r²SCAN gives the complex formed by As replacing Si and B replacing Si in low quartz (SiO2) (net charge 0 e) (remark: such values missed their lab check) an initial-state chemical shift of the oxygen 1s binding energy for one atom 2.9 Å from the centre of the defect, referenced to the perfect lattice of 1.29 eV, an initial-state chemical shift of the silicon 2p binding energy for one atom 3.2 Å from the centre of the defect, referenced to the perfect lattice of -0.28 eV, an initial-state ΔEB(Si 2p), defective minus perfect crystal, for a single atom 3.6 Å from the defect centre (lower signed value of 2 site types there) of -0.30 eV, a Si 2p BE shift vs. defect-free bulk in the initial-state approximation (single atom 3.6 Å from the defect centre, higher-valued of 2 environments at this distance) of 0.41 eV, an initial-state ΔEB(Si 2p), defective minus perfect crystal, for a single atom 3.9 Å from the defect centre (lower signed value of 2 site types there) of -0.30 eV and a Si 2p BE shift vs. defect-free bulk in the initial-state approximation (single atom 3.9 Å from the defect centre, higher-valued of 2 environments at this distance) of 0.49 eV.
r²SCAN predicts that the complex formed by Al replacing Ga and a Zn vacancy defect in InGaZnO4 [#10] (Ga/Zn row ordering, q = -2) (remark: such values missed their lab check) has an initial-state chemical shift of the oxygen 1s binding energy for one atom 1.1 Å from the centre of the defect, referenced to the perfect lattice of -1.81 eV, a mean initial-state O 1s binding energy shift of 2 atoms at 2.5 Å from the defect centre, relative to the pristine crystal of -0.80 eV, an initial-state chemical shift of the oxygen 1s binding energy for one atom 2.6 Å from the centre of the defect, referenced to the perfect lattice of -1.37 eV, an initial-state ΔEB(O 1s), defective minus perfect crystal, for a single atom 2.7 Å from the defect centre (lower signed value of 2 site types there) of -1.43 eV, an O 1s BE shift vs. defect-free bulk in the initial-state approximation (single atom 2.7 Å from the defect centre, higher-valued of 2 environments at this distance) of -0.76 eV and an initial-state chemical shift of the oxygen 1s binding energy for one atom 3.1 Å from the centre of the defect, referenced to the perfect lattice of -1.17 eV.
r²SCAN predicts that As on Hf's site in monoclinic HfO2 [P21/c] (charge +1) (remark: such values missed their lab check) has a mean initial-state O 1s binding energy shift of 2 atoms at 1.8 Å from the defect centre, relative to the pristine crystal of 0.91 eV, an initial-state O 1s core-level binding energy shift relative to pristine bulk for an atom 1.9 Å from the defect center (3rd highest value among 3 inequivalent site types at that distance) of 0.74 eV, an initial-state O 1s core-level shift (ΔBE) from pristine bulk for one atom in the shell 1.9 Å from the defect center, ranked 2nd of the shell's 3 site classes by decreasing value of 0.83 eV, an initial-state O 1s ΔBE referenced to the defect-free host (1 atom, distance to defect center 1.9 Å, algebraic maximum over 3 nonequivalent sites at that distance) of 0.92 eV, an initial-state chemical shift of the oxygen 1s binding energy for one atom 2.0 Å from the centre of the defect, referenced to the perfect lattice of 0.54 eV and an initial-state chemical shift of the oxygen 1s binding energy for one atom 2.9 Å from the centre of the defect, referenced to the perfect lattice of -0.62 eV.
r²SCAN gives F replacing O in baddeleyite (ZrO2) (O site (3 × Zr, 2.05–2.16 Å), q = +1) (remark: such values missed their lab check) an initial-state chemical shift of the oxygen 1s binding energy for one atom 2.5 Å from the centre of the defect, referenced to the perfect lattice of 0.31 eV, an initial-state chemical shift of the oxygen 1s binding energy for one atom 2.6 Å from the centre of the defect, referenced to the perfect lattice of 0.22 eV, an initial-state chemical shift of the oxygen 1s binding energy for one atom 2.7 Å from the centre of the defect, referenced to the perfect lattice of 0.20 eV, a mean initial-state O 1s binding energy shift of 3 atoms at 2.8 Å from the defect centre, relative to the pristine crystal of 0.21 eV, a mean initial-state O 1s binding energy shift of 2 atoms at 2.9 Å from the defect centre, relative to the pristine crystal of 0.20 eV and an initial-state chemical shift of the oxygen 1s binding energy for one atom 3.0 Å from the centre of the defect, referenced to the perfect lattice of 0.20 eV.
r²SCAN gives P replacing O in monoclinic Ga2O3 (O site (3 × Ga, 1.84–1.94 Å), q = +1) (remark: such values missed their lab check) an initial-state chemical shift of the oxygen 1s binding energy for one atom 1.7 Å from the centre of the defect, referenced to the perfect lattice of 2.59 eV, an initial-state chemical shift of the oxygen 1s binding energy for one atom 2.7 Å from the centre of the defect, referenced to the perfect lattice of 0.06 eV, an initial-state chemical shift of the oxygen 1s binding energy for one atom 2.8 Å from the centre of the defect, referenced to the perfect lattice of 0.06 eV, a mean initial-state O 1s binding energy shift of 2 atoms at 3.0 Å from the defect centre, relative to the pristine crystal of 0.36 eV, an oxygen 1s initial-state chemical shift in binding energy, referenced to the perfect lattice and averaged over the 2 atoms in the lower-valued of 2 distinct sets lying 3.2 Å from the centre of the defect of 0.17 eV and an initial-state O 1s core-level binding energy shift relative to the pristine crystal, averaged over 2 atoms at 3.2 Å from the defect center (higher value of 2 inequivalent site types at that distance) of 0.47 eV.
r²SCAN gives Si replacing Al in sapphire (Al2O3) (net charge +1 e) (remark: such values missed their lab check) a mean initial-state O 1s binding energy shift of 3 atoms at 1.8 Å from the defect centre, relative to the pristine crystal of 0.95 eV, a mean initial-state O 1s binding energy shift of 3 atoms at 1.9 Å from the defect centre, relative to the pristine crystal of 0.94 eV and a mean initial-state O 1s binding energy shift of 3 atoms at 3.2 Å from the defect centre, relative to the pristine crystal of 0.40 eV.
r²SCAN gives F on O's site next to N on O's site in HfZrO4 [Pc] (polar orthorhombic phase, Hf and Zr in alternate (001) planes, charge 0, on the O site with 2 Zr at 2.04 to 2.16 Å and 1 Hf at 2.13 Å and the O site with 2 Hf at 2.12 to 2.24 Å and 2 Zr at 2.15 to 2.26 Å) (remark: such values missed their lab check) an initial-state chemical shift of the oxygen 1s binding energy for one atom 3.5 Å from the centre of the defect, referenced to the perfect lattice of 0.05 eV, an initial-state chemical shift of the oxygen 1s binding energy for one atom 3.8 Å from the centre of the defect, referenced to the perfect lattice of 0.06 eV, an initial-state chemical shift of the oxygen 1s binding energy for one atom 4.7 Å from the centre of the defect, referenced to the perfect lattice of -0.13 eV, an initial-state chemical shift of the oxygen 1s binding energy for one atom 4.8 Å from the centre of the defect, referenced to the perfect lattice of 0.13 eV, an initial-state chemical shift of the oxygen 1s binding energy for one atom 5.3 Å from the centre of the defect, referenced to the perfect lattice of -0.11 eV and an initial-state chemical shift of the oxygen 1s binding energy for one atom 5.4 Å from the centre of the defect, referenced to the perfect lattice of 0.25 eV.
r²SCAN gives Te replacing O in bixbyite In2O3 [#206] (net charge +2 e) (remark: such values missed their lab check) an initial-state chemical shift of the oxygen 1s binding energy for one atom 2.0 Å from the centre of the defect, referenced to the perfect lattice of 2.01 eV, an initial-state chemical shift of the oxygen 1s binding energy for one atom 3.1 Å from the centre of the defect, referenced to the perfect lattice of 0.61 eV, an initial-state ΔEB(O 1s), defective minus perfect crystal, for a single atom 3.2 Å from the defect centre (lower signed value of 2 site types there) of 0.59 eV, an O 1s BE shift vs. defect-free bulk in the initial-state approximation (single atom 3.2 Å from the defect centre, higher-valued of 2 environments at this distance) of 0.72 eV, an initial-state O 1s core-level binding energy shift relative to pristine bulk for an atom 3.3 Å from the defect center (3rd highest value among 3 inequivalent site types at that distance) of 0.67 eV and an initial-state O 1s core-level shift (ΔBE) from pristine bulk for one atom in the shell 3.3 Å from the defect center, ranked 2nd of the shell's 3 site classes by decreasing value of 1.02 eV.
r²SCAN gives the H interstitial in cubic Y2O3 [#206] (net charge -1 e) (remark: such values missed their lab check) a mean initial-state O 1s binding energy shift of 3 atoms at 2.5 Å from the defect centre, relative to the pristine crystal of -0.40 eV, a mean initial-state O 1s binding energy shift of 3 atoms at 2.6 Å from the defect centre, relative to the pristine crystal of -0.34 eV, a mean initial-state O 1s binding energy shift of 3 atoms at 3.7 Å from the defect centre, relative to the pristine crystal of -0.23 eV and a mean initial-state O 1s binding energy shift of 2 atoms at 4.1 Å from the defect centre, relative to the pristine crystal of -0.27 eV.
r²SCAN gives an O vacancy defect in wurtzite ZnO (net charge +2 e) (remark: such values missed their lab check) an oxygen 1s initial-state chemical shift in binding energy, referenced to the perfect lattice and averaged over the 3 atoms in the lower-valued of 2 distinct sets lying 3.2 Å from the centre of the defect of 0.96 eV, an initial-state O 1s core-level binding energy shift relative to the pristine crystal, averaged over 5 atoms at 3.2 Å from the defect center (higher value of 2 inequivalent site types at that distance) of 1.02 eV and a mean initial-state O 1s binding energy shift of 3 atoms at 3.3 Å from the defect centre, relative to the pristine crystal of 1.00 eV.